Simulation summary

ZrCoSi [P21/m] / MACE-MPA-0 (machine-learned potential) / shear modulus (Hill average): 86.15 GPa / Young's modulus (Hill average): 221.8 GPa / Poisson's ratio (Hill average): 0.287 / longitudinal speed of sound in a polycrystal: 6.609 km/s / transverse speed of sound in a polycrystal: 3.610 km/s / elastic Debye temperature: 486.8 K
Ag1 Ba1 Ga1 Mg1 [R3m, #160] / PET-OMat-S (machine-learned potential) / shear modulus (Hill average): 11.80 GPa / Young's modulus (Hill average): 31.73 GPa / elastic constant C11: 68.90 GPa / elastic constant C12: 30.03 GPa / elastic constant C13: 19.04 GPa / elastic constant C33: 43.19 GPa
Bi2 Cs2 Pt1 [Cmcm, #63] / PET-OMat-S (machine-learned potential) / shear modulus (Hill average): 5.97 GPa / Young's modulus (Hill average): 15.65 GPa / Poisson's ratio (Hill average): 0.311 / longitudinal speed of sound in a polycrystal: 1.805 km/s / transverse speed of sound in a polycrystal: 0.945 km/s / elastic Debye temperature: 89.36 K
zinc-blende CdS [F-43m] / rVV10 / shear modulus (Hill average): 15.60 GPa / Young's modulus (Hill average): 42.85 GPa / elastic constant C11: 67.57 GPa / elastic constant C12: 50.73 GPa / elastic constant C44: 23.56 GPa / Poisson's ratio (Hill average): 0.373; vs measured: CdS (P63mc): Young's modulus 45 GPa, Poisson's ratio 0.38; CdS (hexagonal, P63mc): shear modulus 15 GPa (293 K, polycrystal average from single-crystal data)
Co3 Fe3 Ni1 Pt1 [C2/m, #12] / EAM (force field) / shear modulus (Hill average): 48.19 GPa / Young's modulus (Hill average): 131.8 GPa / highest zone-centre vibration of the computed cell: 295.2 cm⁻¹ / energy of mixing from Fe3Co3Ni2 and Fe3Co3Pt2 in the Fmmm structure: 3.698 meV/atom / Poisson's ratio (Hill average): 0.368 / longitudinal speed of sound in a polycrystal: 4.613 km/s
S6 Se1 Te1 Zn8 [Pm, #6] / SevenNet-0 (machine-learned potential) / shear modulus (Hill average): 24.04 GPa / Young's modulus (Hill average): 64.06 GPa / highest zone-centre vibration of the computed cell: 288.6 cm⁻¹ / energy of mixing from Zn4S3Te and Zn4S3Se in the R3m structure: 1.862 meV/atom / Poisson's ratio (Hill average): 0.333 / longitudinal speed of sound in a polycrystal: 4.662 km/s
MgSc5Pt4 [P4/mmm] / DFT (PBEsol) / shear modulus (Hill average): 39.47 GPa / Young's modulus (Hill average): 103.7 GPa / elastic constant C11: 181.1 GPa / elastic constant C12: 100.3 GPa / elastic constant C13: 80.23 GPa / elastic constant C33: 78.53 GPa
Br2 Cs2 F4 Pt1 [I4/mmm, #139] / PET-MAD-S 1.6+D3(BJ) (machine-learned potential) / shear modulus (Hill average): 8.53 GPa / Young's modulus (Hill average): 22.24 GPa / elastic constant C11: 45.87 GPa / elastic constant C12: 8.58 GPa / elastic constant C13: 4.04 GPa / elastic constant C33: 44.97 GPa
Ta2W5 [C2/m] / PET-OMAD-S (machine-learned potential) / shear modulus (Hill average): 96.50 GPa / Young's modulus (Hill average): 257.4 GPa / Poisson's ratio (Hill average): 0.334 / longitudinal speed of sound in a polycrystal: 4.541 km/s / transverse speed of sound in a polycrystal: 2.267 km/s / elastic Debye temperature: 299.4 K
Ag5Cu2 [I4/mmm] / PET-MAD-S 1.6 (machine-learned potential) / shear modulus (Hill average): 31.81 GPa / Young's modulus (Hill average): 85.84 GPa / elastic constant C11: 143.2 GPa / elastic constant C12: 58.34 GPa / elastic constant C13: 86.93 GPa / elastic constant C33: 105.0 GPa
Cu1 Ir1 S3 [C2/m, #12] / SevenNet-l3i5 (machine-learned potential) / shear modulus (Hill average): 24.52 GPa / Young's modulus (Hill average): 68.93 GPa / highest zone-centre vibration of the computed cell: 434.7 cm⁻¹ / Poisson's ratio (Hill average): 0.405 / longitudinal speed of sound in a polycrystal: 4.704 km/s / transverse speed of sound in a polycrystal: 1.876 km/s
MnNiF6 [R-3] / DFT (PBEsol) / shear modulus (Hill average): 38.93 GPa / Young's modulus (Hill average): 86.30 GPa / elastic constant C11: 76.91 GPa / elastic constant C12: -12.42 GPa / elastic constant C13: 32.78 GPa / elastic constant C33: 110.8 GPa
Br2 Cl4 Cs2 Hf1 [C2/m, #12] / PET-MAD-S 1.6 (machine-learned potential) / shear modulus (Hill average): 7.18 GPa / Young's modulus (Hill average): 18.26 GPa / Poisson's ratio (Hill average): 0.271 / longitudinal speed of sound in a polycrystal: 2.329 km/s / transverse speed of sound in a polycrystal: 1.305 km/s / elastic Debye temperature: 135.3 K
Co1 Mo4 Ta5 [P4/mmm, #123] / MACE-MPA-0 (machine-learned potential) / shear modulus (Hill average): 77.75 GPa / Young's modulus (Hill average): 211.2 GPa / elastic constant C11: 431.5 GPa / elastic constant C12: 163.9 GPa / elastic constant C13: 153.6 GPa / elastic constant C33: 424.5 GPa
Al1 As1 Ga1 In1 P2 [C2, #5] / GFN1-xTB (tight binding) / shear modulus (Hill average): 28.71 GPa / Young's modulus (Hill average): 75.56 GPa / highest zone-centre vibration of the computed cell: 390.3 cm⁻¹ / energy of mixing from InAl2P2As and InGa2P2As in the Imm2 structure: -30.15 meV/atom / Poisson's ratio (Hill average): 0.316 / Vickers hardness (empirical estimate): 4.335 GPa
Co3 Cu2 [R-3m, #166] / MACE-MPA-0 (machine-learned potential) / shear modulus (Hill average): 83.84 GPa / Young's modulus (Hill average): 217.2 GPa / elastic constant C11: 328.7 GPa / elastic constant C12: 138.7 GPa / elastic constant C13: 86.38 GPa / elastic constant C33: 315.8 GPa